Computed values

crystal	space group	system	functional	remark	result
fourth transition state in the aqueous cleavage of the Si-N bond of Si(OH)2F-NHSiH3 (a cluster model of silicon nitride) by water	-	3 further explicit waters, in pure water, associative path; at this point: Si-N breaks	ωB97M-V/SMD//B3LYP-D4	-	Wiberg bond index (WBI) for the Si-N bond to the departing group 0.21; intrinsic atomic orbital (IAO) charge on the Si center 1.93 e; partial charge on the leaving nitrogen from intrinsic atomic orbital analysis -0.97 e
amorphous TiO$_2$ with 4.1 OH per 100 Å² of surface	-	reaction MoO2(acac)2 → MoO2(acac)* + acac* (MoO2(acac)2 = bis(acetylacetonato)dioxomolybdenum), at a gas pressure of 10 Pa, in a 1.46 nm² simulation cell	transition-state theory on rev-vdW-DF2//r²SCAN+rVV10	this method missed its lab check on sticking probabilities; a higher saddle may lie on the way; a lower, reacted state exists; an unconfirmed saddle; an upper limit; one patch of a glass that a learned potential made	Arrhenius parameter E$_a$ for the rate constant from the adsorbed state at 250 °C 0.69 eV; log k (base 10, k in s⁻¹) for the surface reaction from the adsorbed state at 250 °C 5.5; lg(k$_{rev}$/s⁻¹), T = 250 °C 5.5; log10 of the forward rate per site in s⁻¹ at 250 °C, ignoring the reverse reaction 2.6
boron replacing one host atom in the outermost plane of the titanium (0001) surface	-	-	rev-vdW-DF2	magnetic, but relaxed without spin	vertical offset of B above the highest atoms of the clean substrate -0.52 Å; B displacement from the ideal lattice site 0.77 Å; shortest B–Ti distance 2.32 Å; Bader charge on B -1.72 e; maximum displacement of the host atoms 0.58 Å
bare Si(100) in the p(2×2) buckled-dimer reconstruction	-	I atom (bonded to Si) of intact adsorbed SiH2I2, coverage 0.85 × 10¹⁴ cm⁻²	r²SCAN ΔSCF on r²SCAN+rVV10 geometries	not checked against measurements; at best metastable, as a reacted form is lower	ΔBE(I 3d5/2) vs. I bonded to Si in SiH$_2$I$_2$(g) -1.02 eV; initial-state contribution to the I 3d5/2 core-level shift relative to I bonded to Si in gas-phase SiH$_2$I$_2$ 0.75 eV; final-state component ΔE$_{final}$ of the I 3d5/2 shift from I bonded to Si in SiH$_2$I$_2$ gas -1.77 eV
gaseous SiCl2(CO)	-	-	PBE0-D3(BJ)	-	Si-L bond length (L bound through Cl) 2.100 Å; Si-L bond length (L bound through C) 2.087 Å; IAO partial charge of the central Si atom 0.53 e; QTAIM charge on the central Si 1.64 e
wurtzite AlN with Y on 25% of the cation sites, with the dopants filling adjacent basal planes in turn	-	stress-free, Al36Y12N48 cell	HSE	the cell is held, and may deform if free	κ$_⊥$ (static, perpendicular to c, fixed strain) 10.37; static k value along c at fixed strain 9.92
wurtzite ZnS, 180° domain wall, (21-30) wall plane	-	IDB* wall with one kink per 2.5 unit cells, moving by kink propagation, +2% biaxial strain in the basal plane	r²SCAN+rVV10	not checked against measurements; small changes of the gap are unreliable	calculated E$_{gap}$ (of a single domain, on the supercell's k-mesh) 2.7 eV; calculated E$_{gap}$ (with the walls, on the supercell's k-mesh) 2.7 eV; valence-band offset relative to a single domain 0.03 eV; change in conduction band minimum from the single-domain value 0.02 eV
ZrO$_2$ in the antipolar Pbca structure, dual-substituted on the cation sublattice with 3.12% Gd and 3.12% Ta	-	zero pressure, one Zr$_{30}$GdTaO$_{64}$ SQS	r²SCAN	not checked against measurements	relative energy with respect to the ferroelectric Pca2_1 phase -10.3 meV per formula unit
amorphous In-Ga-Zn-O (In:Ga:Zn = 1:1:4)	-	O atom (bonded to 1 In and 3 Zn; 3.59 Å from the defect) at an O vacancy holding one H (charge -1; as H on metal; the missing O was bonded to 1 In, 1 Ga and 1 Zn; nearest metals Ga at 2.0 Å, In at 2.1 Å, Zn at 2.4 Å, In at 3.2 Å and Zn at 3.5 Å)	LAK on r²SCAN geometries	such values missed their lab check; a learned potential made the glass; it may ionize in a larger cell; metals trap two of the electrons, and in HSE06 such forms are almost never as stable as charge +1	oxygen-17 quadrupolar coupling C_Q -2.23 MHz
V_O defect in a stack of m-HfO$_2$(010) sandwiched between TiN(001) electrodes, with added O at an areal density of 7.5 nm⁻²	-	in monoclinic HfO$_2$, 4.6 Å from the outermost electrode layer at interface 1, site with 4 Hf nearest neighbours, areal density 9.4×10¹³ cm⁻²	HSE	one site in one model; only metastable here	equilibrium defect charge state at the electrode's Fermi level 1 e; electron transfer to the electrode from the defect (QTAIM/Bader), number of electrons 0.39; shortest distance between Hf atoms across the vacancy 3.38 Å
cubic Sc$_2$O$_3$	#206	gallium atom occupying a scandium lattice site (Ga$_{\mathrm{Sc}}$), 8a site, 6-fold coordinated by O, average neighbour distance 2.12 Å, with elemental reservoirs	HSE	a lower state may be missing; a hybrid suits this metal reservoir poorly; not checked against measurements	midgap formation energy 4.95 eV; ground-state defect charge for E$_F$ − E$_V$ = E$_g$/2 0.00 e; defect formation energy ΔH$_D$,q (q = 0, E$_F$ = E$_V$) 4.95 eV; defect formation energy ΔH$_D$,q (q = -2, E$_F$ = E$_V$) 15.62 eV
bilayer of H-WSTe (Te-W-S from the bottom) on MoSe2 in AbA AcA stacking	-	stacking sequence read from the bottom up, capital letters denote anions, lattice-matched by strain	DFT-LDA	not checked against measurements	ΔE relative to AbA BaB stacking 86.48 meV per unit cell; interlayer spacing d (between the facing atomic planes) 3.913 Å; ΔV (top vacuum − bottom vacuum) -1273.9 mV
cadmium selenide (CdSe)	#186	I3 stacking fault, also called T2, on the (0001) plane, repeat distance 57 Å	HSE06 on r²SCAN geometries	-	calculated band-gap shrinkage 0.013 eV; ΔE$_{VBM}$ (E$_{VBM}$ minus that of the perfect crystal) 0.003 eV; CBM shift relative to the perfect crystal -0.010 eV; calculated band gap of the perfect crystal 1.547 eV
the gas-phase dissociative electron attachment e⁻ + SnCl2(py) → SnCl(py)⁻ + Cl	-	py: pyridine	ωB97M-V//ωB97X-D3(BJ)	not checked against measurements; a ground state's spin is unsure; spin-contaminated	thermodynamic threshold (T = 0 K) 3.28 eV
bare Cu(111) slab	-	reaction HfCp(NMe2)3 → C11H22HfN3* + H* (by C-H scission; HfCp(NMe2)3 = (cyclopentadienyl)tris(dimethylamido)hafnium) at a full inhibitor layer of acetylacetone (enol) (bound by Hacac → C5H7O2* + ½ H2; 2.7 per nm²), at a gas pressure of 10 Pa, in a 1.48 nm² simulation cell	transition-state theory on rev-vdW-DF2//r²SCAN+rVV10	not checked against measurements; a product has no bond to the surface, and might desorb; assumes that the H is carried off; the inhibitors move aside, over an unknown barrier; with estimated vibrations	base-10 logarithm of the per-site net rate in s⁻¹ at 150 °C, assuming no competing reactions -11.1; base-10 logarithm of the per-site net rate in s⁻¹ at 250 °C, assuming no competing reactions -9.5; base-10 logarithm of the per-site net rate in s⁻¹ at 350 °C, assuming no competing reactions -8.3
dissociative electron attachment to gas-phase FeBr$_2$ yielding FeBr⁻ + Br	-	-	ωB97M-V//ωB97X-D3(BJ)	not checked against measurements	thermodynamic threshold (T = 0 K) 2.30 eV